{"compound": "w-Al0.67Sc0.33N:B with B at 8.33% of cation sites", "system": "(0001) film, in-plane biaxial strain +1%, a single quasi-random Al28Sc16B4N48 configuration", "method": "r2SCAN meta-GGA", "remark": "the same calculation in r2SCAN+rVV10 missed its lab check", "electronic dielectric constant in the basal plane": 5.11, "optical dielectric constant along the c-axis": 5.36}
{"compound": "w-Ga0.75Sc0.25N:La with La at 16.7% of cation sites", "system": "cell and ions relaxed to zero stress, single Ga28Sc12La8N48 SQS cell", "method": "DFT-LDA", "remark": "the same calculation in r2SCAN+rVV10 missed its lab check", "electronic dielectric constant in the basal plane": 6.94, "optical dielectric constant along the c-axis": 7.04}
{"compound": "In-Gd co-doped wurtzite AlN with 12.5% In and 12.5% Gd on the cation sites", "system": "cell and ions relaxed to zero stress, single Al36In6Gd6N48 SQS cell", "method": "DFT (PBEsol)", "remark": "the same calculation in r2SCAN+rVV10 missed its lab check", "electronic dielectric constant in the basal plane": 5.44, "optical dielectric constant along the c-axis": 5.65}
{"compound": "wurtzite AlN doped with 25% Y on the cation sites, with the dopants aligned in continuous columns along the c axis", "system": "Al36Y12N48 cell at its equilibrium lattice parameters", "method": "r²SCAN+rVV10", "remark": "this method missed its lab check", "electronic dielectric constant in the basal plane": 5.01, "optical dielectric constant along the c-axis": 4.95}
{"compound": "Ca-Si co-doped wurtzite AlN with 8.33% Ca and 8.33% Si on the cation sites", "system": "(0001) film, in-plane biaxial strain +3%, a single quasi-random Al40Ca4Si4N48 configuration", "method": "DFT (PBEsol)", "remark": "the same calculation in r2SCAN+rVV10 missed its lab check", "electronic dielectric constant in the basal plane": 4.83, "optical dielectric constant along the c-axis": 4.99}
{"compound": "w-AlN:Gd with Gd at 25% of cation sites", "system": "cell and ions relaxed to zero stress, single Al36Gd12N48 SQS cell", "method": "DFT (PBEsol)", "remark": "the same calculation in r2SCAN+rVV10 missed its lab check", "electronic dielectric constant in the basal plane": 5.64, "optical dielectric constant along the c-axis": 5.73}
{"compound": "w-AlN:In with In at 16.7% of cation sites", "system": "(0001) film, in-plane biaxial strain +1%, a single quasi-random Al40In8N48 configuration", "method": "DFT (PBEsol)", "remark": "the same calculation in r2SCAN+rVV10 missed its lab check", "electronic dielectric constant in the basal plane": 5.03, "optical dielectric constant along the c-axis": 5.25}
{"compound": "Mg-Hf co-doped wurtzite GaN with 12.5% Mg and 12.5% Hf on the cation sites", "system": "cell and ions relaxed to zero stress, single Ga36Mg6Hf6N48 SQS cell", "method": "HSE06 hybrid DFT", "remark": "the same calculation in r2SCAN+rVV10 missed its lab check", "electronic dielectric constant in the basal plane": 5.20, "optical dielectric constant along the c-axis": 5.41}
{"compound": "Ga-Y co-doped wurtzite AlN with 4.17% Ga and 4.17% Y on the cation sites", "system": "cell and ions relaxed to zero stress, single Al44Ga2Y2N48 SQS cell", "method": "HSE06 hybrid DFT", "remark": "the same calculation in r2SCAN+rVV10 missed its lab check", "electronic dielectric constant in the basal plane": 4.28, "optical dielectric constant along the c-axis": 4.44}
{"compound": "Mg-Zr co-doped wurtzite AlN with 8.33% Mg and 8.33% Zr on the cation sites", "system": "(0001) film, in-plane biaxial strain 0%, a single quasi-random Al40Mg4Zr4N48 configuration", "method": "DFT-LDA", "remark": "the same calculation in r2SCAN+rVV10 missed its lab check", "electronic dielectric constant in the basal plane": 4.90, "optical dielectric constant along the c-axis": 5.18}
{"compound": "Li-Si co-doped wurtzite GaN with 2.08% Li and 4.17% Si on the cation sites", "system": "cell and ions relaxed to zero stress, single Ga45Si2LiN48 SQS cell", "method": "r2SCAN meta-GGA", "remark": "the same calculation in r2SCAN+rVV10 missed its lab check", "electronic dielectric constant in the basal plane": 5.31, "optical dielectric constant along the c-axis": 5.47}
{"compound": "w-GaN:In with In at 41.7% of cation sites", "system": "cell and ions relaxed to zero stress, single Ga28In20N48 SQS cell", "method": "HSE06 hybrid DFT", "remark": "the same calculation in r2SCAN+rVV10 missed its lab check", "electronic dielectric constant in the basal plane": 5.73, "optical dielectric constant along the c-axis": 5.91}
{"compound": "Ca-Zr co-doped wurtzite AlN with 8.33% Ca and 8.33% Zr on the cation sites", "system": "(0001) film, in-plane biaxial strain +3%, a single quasi-random Al40Ca4Zr4N48 configuration", "method": "r2SCAN meta-GGA", "remark": "the same calculation in r2SCAN+rVV10 missed its lab check", "electronic dielectric constant in the basal plane": 4.73, "optical dielectric constant along the c-axis": 4.93}
{"compound": "wurtzite Al0.75Sc0.25N with silicon substituted on 6.25% of cation sites and a compensating cation-vacancy concentration of 2.08% of cation sites", "system": "(0001) film, in-plane biaxial strain +3%, a single quasi-random Al32Sc12Si3N48 configuration", "method": "DFT (PBEsol)", "remark": "the same calculation in r2SCAN+rVV10 missed its lab check", "electronic dielectric constant in the basal plane": 5.30, "optical dielectric constant along the c-axis": 5.63}
{"compound": "w-GaN:Sb with Sb at 16.7% of cation sites", "system": "cell and ions relaxed to zero stress, single Ga40Sb8N48 SQS cell", "method": "DFT (PBEsol)", "remark": "the same calculation in r2SCAN+rVV10 missed its lab check; the gap is narrow, which makes responses unsure", "electronic dielectric constant in the basal plane": 9.74, "optical dielectric constant along the c-axis": 11.28}
{"compound": "Zn-Mo co-doped wurtzite AlN with 12.5% Zn and 4.17% Mo on the cation sites", "system": "cell and ions relaxed to zero stress, single Al40Zn6Mo2N48 SQS cell", "method": "HSE06 hybrid DFT", "remark": "the same calculation in r2SCAN+rVV10 missed its lab check", "electronic dielectric constant in the basal plane": 4.64, "optical dielectric constant along the c-axis": 4.96}